First-principles data

PtCuAl (P-3m1) by PBEsol (remark: without LO-TO splitting) -> highest zone-center phonon 311 cm-1
PbIrF6 (R-3) by SevenNet-l3i5 (machine-learned potential) (remark: without LO-TO splitting) -> highest zone-center phonon 600 cm-1
Pd2InSn (P4/mmm) by N12 (remark: without LO-TO splitting) -> highest zone-center phonon 161 cm-1
Hf3S2Se3Te (P3m1) by rVV10 (remark: without LO-TO splitting) -> highest zone-center phonon 286 cm-1
Zn2Ni3In (R-3m) by PET-OMat-S (machine-learned potential) (remark: without LO-TO splitting) -> highest zone-center phonon 342 cm-1
W2SO5 (P4mm) by r2SCAN (remark: without LO-TO splitting) -> highest zone-center phonon 1059 cm-1
BaLa2Co (R3m) by HSE12s (remark: without LO-TO splitting) -> highest zone-center phonon 148 cm-1
BaPtZn3 (I4mm) by PBEsol (remark: without LO-TO splitting) -> highest zone-center phonon 172 cm-1